First-principles data

Formula, Space group, Method, E − E(R3m) [meV/atom]
3C-SiC, F-43m, DFT (r2SCAN), 0.07